{"compound": "Co2Pt3", "space_group": "I4/mmm", "method": "r²SCAN", "ρλ along the worst axis [×10⁻¹⁶ Ω m²]": 15.0, "current spin polarization [%]": 42}
{"compound": "Sc4Zn3Ge", "space_group": "R-3m", "method": "r²SCAN", "ρλ along the worst axis [×10⁻¹⁶ Ω m²]": 17.7}
{"compound": "La2NiIn8", "space_group": "P4/mmm", "method": "r²SCAN", "ρλ along the worst axis [×10⁻¹⁶ Ω m²]": 30.1}
{"compound": "CaPdGa4", "space_group": "Cmcm", "method": "r²SCAN", "ρλ along the worst axis [×10⁻¹⁶ Ω m²]": 18.9}
{"compound": "NiNb4S8", "space_group": "P63/mmc", "method": "r²SCAN", "ρλ along the worst axis [×10⁻¹⁶ Ω m²]": 118, "current spin polarization [%]": 1}
{"compound": "Ir2HfAl", "space_group": "I4/mmm", "method": "r²SCAN", "ρλ along the worst axis [×10⁻¹⁶ Ω m²]": 250}
{"compound": "SrMg5In6", "space_group": "Cmmm", "method": "r²SCAN", "ρλ along the worst axis [×10⁻¹⁶ Ω m²]": 13.6}
{"compound": "Sc4ZrRh5", "space_group": "P4/mmm", "method": "r²SCAN", "ρλ along the worst axis [×10⁻¹⁶ Ω m²]": 16.2}
{"compound": "Sc2Pt3Si5", "space_group": "Ibam", "method": "r²SCAN", "ρλ along the worst axis [×10⁻¹⁶ Ω m²]": 58.5}
{"compound": "Hf3P2", "space_group": "Pnma", "method": "r²SCAN", "ρλ along the worst axis [×10⁻¹⁶ Ω m²]": 32.6}
{"compound": "MoCr3B4", "space_group": "Imm2", "method": "r²SCAN", "ρλ along the worst axis [×10⁻¹⁶ Ω m²]": 26.1}
{"compound": "YScAg4", "space_group": "Cmmm", "method": "r²SCAN", "ρλ along the worst axis [×10⁻¹⁶ Ω m²]": 20.5}